Computed values

compound, symmetry, method, remark, result
Mg3ZnSe4, "P-43m, No. 215", DFT-PBEsol, -, C44 24.58 GPa; Poisson's ratio (Hill) 0.350; polycrystalline longitudinal sound velocity 4.466 km/s; polycrystalline transverse sound velocity 2.146 km/s; Debye temperature from elastic wave velocities 245.0 K
Cu10CoNi, "I4/mmm, No. 139", PET-OMat-S (machine-learned potential), -, C44 83.94 GPa; Poisson's ratio (Hill) 0.341; polycrystalline longitudinal sound velocity 4.980 km/s; polycrystalline transverse sound velocity 2.446 km/s; Debye temperature from elastic wave velocities 360.9 K
Hf2WSe4Te2, "P3m1, No. 156", r2SCAN+rVV10, -, C44 14.13 GPa; Poisson's ratio (Hill) 0.206
Hf3TiC2N2, "P4mm, No. 99", MACE-MPA-0 (machine-learned potential), -, C44 168.6 GPa; Poisson's ratio (Hill) 0.233; polycrystalline longitudinal sound velocity 6.748 km/s; polycrystalline transverse sound velocity 3.981 km/s; Debye temperature from elastic wave velocities 579.7 K
NaHgSbO4, "I-4, No. 82", MACE-MPA-0 (machine-learned potential), doubtful: it relaxed to a cell whose proportions differ from the given one's by over 8%, C44 9.39 GPa; Poisson's ratio (Hill) 0.399; polycrystalline longitudinal sound velocity 2.821 km/s; polycrystalline transverse sound velocity 1.155 km/s; Debye temperature from elastic wave velocities 144.5 K
Sc2AuZnSi2, P-6m2, SevenNet-0 (machine-learned potential), -, C44 24.34 GPa; Poisson's ratio (Hill) 0.384; polycrystalline longitudinal sound velocity 4.317 km/s; polycrystalline transverse sound velocity 1.875 km/s; Debye temperature from elastic wave velocities 241.7 K
TaNiRhZn, I-4m2, SevenNet-l3i5 (machine-learned potential), doubtful: it relaxed to a cell whose proportions differ from the given one's by over 8%, C44 62.75 GPa; Poisson's ratio (Hill) 0.416
Lu2ScBiO6, R3, MACE-MPA-0+D3(BJ) (machine-learned potential), -, C44 64.76 GPa; Poisson's ratio (Hill) 0.319; polycrystalline longitudinal sound velocity 5.247 km/s; polycrystalline transverse sound velocity 2.704 km/s; Debye temperature from elastic wave velocities 376.2 K